Calculated properties

r2SCAN run on Zr2Zn16In (R3m) finished: electrons per atom (filled shells, Zr 4d) = 3.8, band centre from the Fermi level (filled shells, Zr 4d) = -2.11 eV, electrons per atom (filled shells, Zn 3d) = 10, band centre from the Fermi level (filled shells, Zn 3d) = -8.16 eV, electrons per atom (filled shells, In 5s) = 1.5, band centre from the Fermi level (filled shells, In 5s) = -6.70 eV
r2SCAN run on ε-Ag3Sn finished: unscreened plasma energy of free electrons = 6.59 eV, least unscreened plasma energy over polarisations = 6.17 eV, plasmonic quality −ε1/ε2 at 633 nm = 0.23, sunlight absorbed by an opaque piece = 30 %, daylight through a 10 nm film = 18 %, mean interband ε2 from 800 to 2500 nm = 25
r2SCAN shifted to the HSE06 gap run on AsNbO4 (Pnna, no. 52) finished: onset of direct absorption at 1 per μm = 4.13 eV, theoretical onset above band gap = 0.44 eV, onset of direct absorption at 10 per μm = 4.27 eV, direct absorption at 589 nm = 0.00 per μm, efficiency of an ideal solar cell 0.5 μm thick by direct absorption = 0.0 %
r2SCAN+rVV10 run on C15H12F2N4O (P-1) finished: electron effective mass = 4.00 m_e
r2SCAN+rVV10 run on BBr4Rb (Cmcm, no. 63) finished: field gradient Vzz (Rb) = -2.59 ×10²¹ V/m², field gradient's asymmetry (Rb) = 0.00, quadrupole coupling size (Rb) = 8.38 MHz, highest NQR line (Rb) = 4.19 MHz, field gradient Vzz (B) = 0.078 ×10²¹ V/m², field gradient's asymmetry (B) = 0.26
r2SCAN+rVV10 shifted to the HSE06 gap run on C12H22Cl2MgN10O6 (P-1) finished: refractive index at 589 nm (at 29° from a) = 1.50, refractive index at 589 nm (at 15° from c) = 1.80, refractive index at 589 nm (at 52° from b) = 1.93
r2SCAN run on GeRh4Zn3 (R-3m, no. 166) finished: states at the Fermi level per eV per atom of its element (Rh 4d) = 0.42, states at the Fermi level per eV per atom of its element (Zn 3d) = 0.013, states at the Fermi level per eV per atom of its element (Ge 4s) = 0.022, states at the Fermi level per eV per atom of its element (Ge 4p) = 0.14
r2SCAN run on TmPd2Ge (Pnma) finished: volume = 18 Å³/atom
r2SCAN run on ScTi2Cu6 (R-3m) finished: mean Bader charge (Sc) = 1.47 e, mean Bader charge (Ti) = 1.19 e, mean Bader charge (Cu) = -0.64 e
r2SCAN run on ilmenite NaNbO3 finished: distance to the next valence band = 0.00 eV
r2SCAN run on BaN4NiPu2 (Cmcm, no. 63) finished: formation energy = -1.1 eV/atom
r2SCAN run on Ga6Ir7Sc4 (Im-3m, no. 229) finished: states at the Fermi level = 0.36 per eV per atom